Zn₃Cu [I4/mmm]; DFT-r2SCAN; near-Fermi-level density of states (DOS, window half-width ≈ 0.2 eV) 0.212 states/eV per atom; average electron speed at the Fermi level 11.90 10⁵ m/s
Sn₇S₂Se₂Te₃ [R-3m]; PET-OMat-S (machine-learned potential); volume per atom 29 Å³ per atom